Simulation summary

When trigonal PtTiTe₄ [P3̄m1, No. 164] is calculated with OFR2, the N(E) within ~0.2 eV of E_F is 0.434 states/eV per atom.